## (111)-oriented Ba<sub>3</sub>SeO<sub>6</sub> surface (space group C2/m)
DD-RSH-CAM, as a correction to r2SCAN results
remark: about 1.6 eV less on a face of like energy
E<sub>vac</sub> − E<sub>VBM</sub> (DD-RSH-CAM, lowest-energy surface): 7.12 eV
DD-RSH-CAM electron affinity: 0.84 eV

## (001)-oriented NaC<sub>5</sub>H<sub>2</sub>O<sub>5</sub>N<sub>3</sub>·2H<sub>2</sub>O surface (space group P-1)
DD-RSH-CAM, as a correction to r2SCAN results
remark: a learned potential puts a cut that couldn't be used 0.06 J/m² lower
E<sub>vac</sub> − E<sub>VBM</sub> (DD-RSH-CAM, lowest-energy surface): 8.22 eV
DD-RSH-CAM electron affinity: 2.69 eV

## Hg3TeI4 (space group I-4m2), (001) surface
DD-RSH-CAM, as a correction to r2SCAN+rVV10 results
E<sub>vac</sub> − E<sub>VBM</sub> (DD-RSH-CAM, lowest-energy surface): 6.65 eV
DD-RSH-CAM electron affinity: 4.71 eV

## silver magnesium gallium selenide AgMg<sub>2</sub>GaSe<sub>4</sub> (space group Pmn2<sub>1</sub>), (110)-oriented surface
DD-RSH-CAM, as a correction to r2SCAN results
remark: about 0.3 eV less on a face of like energy
E<sub>vac</sub> − E<sub>VBM</sub> (DD-RSH-CAM, lowest-energy surface): 6.90 eV
DD-RSH-CAM electron affinity: 3.63 eV

## magnesium beryllium selenide MgBe<sub>2</sub>Se<sub>3</sub> (space group Cmc2<sub>1</sub>), (100)-oriented surface
DD-RSH-CAM, as a correction to r2SCAN results
E<sub>vac</sub> − E<sub>VBM</sub> (DD-RSH-CAM, lowest-energy surface): 7.13 eV
DD-RSH-CAM electron affinity: 2.17 eV